| Formula | Space group | Case | Functional | Remark | Result |
|---|---|---|---|---|---|
| TaMo3C2N2 | P-6m2 | B substituting for C, 1 in 8 | hybrid DFT (HSE06) | - | density of states N(E) averaged over approximately E_F ± 0.4 eV 0.194 states/eV per atom |
| Ge1 Ni6 Ti1 | #123 | Co incorporated on the Ni sublattice (next to 8 Ni and 4 Ti), 1 in 24 | DFT (r2SCAN) | - | density of states N(E) averaged over approximately E_F ± 0.4 eV 0.657 states/eV per atom |
| Ag3 F7 Mn1 | - | (010) slab, about 11 Å thick (on the ordered crystal's own axes), with Na for the outermost Ag | hybrid DFT (HSE06) | - | E_vac − E_VBM 6.5 eV |
| Co2AlSi2 | P-3m1 | - | DFT (r2SCAN) | - | density of states N(E) averaged over approximately E_F ± 0.4 eV 0.335 states/eV per atom |
| Au1 Pd6 Pt1 | #123 | neutral Pd vacancy (next to 4 Au and 8 Pd), 32-atom cell, from the pure elements | PET-OMAD-S (machine-learned potential) | - | ΔE_f 1.2 eV |
| Ir2 Nb1 Sb2 Y1 (100) surface | #31 | 8.9 Å film | rVV10 | doubtful: it includes the strain energy of another functional's geometry | surface energy per unit area 1.6 J/m² |
| As1 Na1 Te2 Zr2 | #166 | - | PET-OMat-S (machine-learned potential) | - | cell volume per atom 26 Å³ per atom |
| Co5Al6 | C2/m | Pt substituting for Co (14-fold site), 1 in 15 | DFT (r2SCAN) | - | length of lattice vector a 6.891 Å; lattice constant b 12.03 Å; c lattice constant 4.025 Å; average distance from the dopant site to its 14 nearest neighbors 2.656 Å; relative change in mean atomic volume 1.487 % |